Simulation summary

At the r²SCAN level, intermetallic Sc₂Ni₂Zn (P4/mbm) shows a heat of formation of -0.43 eV per atom. At the r2SCANh level, alpha-tin tungstate shows a high-frequency dielectric constant ε_∞ of 5.93, a min. optical phonon freq. (Γ point) of -25 cm-1 and a maximum phonon frequency ω_max at Γ (with NAC) of 997 cm-1. According to Boltzmann equation in r2SCAN, magnesium oxide (Fm-3m) has a wave-like tunneling fraction of the lattice thermal conductivity at room temperature from the Boltzmann transport equation with r2SCAN of 0.40 %, a r2SCAN Boltzmann-transport lattice thermal conductivity anisotropy (highest/lowest direction) at room temperature of 1.00, a worst-direction phonon thermal conductivity k_ph at room temperature (Boltzmann transport, r2SCAN) of 58.16 W/m·K, a mean phonon Γ/ω at room temperature (r2SCAN BTE) of 0.72 % and an avg. lattice thermal conductivity (LTC) at room temperature with the r2SCAN meta-GGA of 58.2 W/m·K. When it is measured, the thermal conductivity is 36 W/(m K) (cubic). According to Meep, on r2SCAN, intermetallic YSc₂Rh (Pnma) has a polarization extinction ratio (PER) of the wire grid at 365 nm of 28.0 dB and a wire-grid polarizer transmittance at 365 nm of 66 %. At the Meep, on r2SCAN+rVV10 level, SnSb₂Te₃ (P-3m1) shows a polarization extinction ratio (PER) of the wire grid at 193 nm of 11.5 dB and a wire-grid polarizer transmittance at 193 nm of 24 %. According to r2SCANh, lead gallium oxide (PbGa₂O₅) (Cmcm) has a calculated energy band gap of 2.18 eV. At the HSE level, Ba6Mg11F34 (P-1) shows a calculated energy band gap of 9.04 eV. At the HSE06+D3 level, Mg₂Sn₂AsP₃ (C2) shows a heat of formation of -0.37 eV per atom. According to r²SCAN, lanthanum palladium phosphide (La₂Pd₂₁P₆) (Fm-3m) has an electrical resistivity of a square nanowire 8 nm wide at room temperature (r2SCAN, with any SOC correction) of 78.7 μΩ-cm, a Drude relaxation time at room temperature (r2SCAN, with any spin-orbit correction) of 14.1 fs, an electrical resistivity due to phonon scattering at 77 K in the Ziman approximation, using r2SCAN with any correction for spin-orbit interaction of 11.11 μΩ-cm, an ω_p (r2SCAN + SOC correction, if any) of 2.40 eV, a phonon-limited TCR at room temperature (r2SCAN, including any SOC correction) of 0.358 % per K and a r2SCAN electrical resistivity anisotropy ratio (max/min, including any SOC correction) of 1.00. At the r²SCAN level, zirconium aluminum carbide (ZrAl₈C₇) (R-3m) shows a bulk modulus B_0 of 179 GPa. At the r²SCAN level, intermetallic Y₂ThPd (Pnma) shows an atomic volume of 28.7 Å³ per atom. According to r2SCAN+U, calcium copper oxide (CaCu₂O₄) (I4₁/amd) has a heat of formation of -1.35 eV per atom.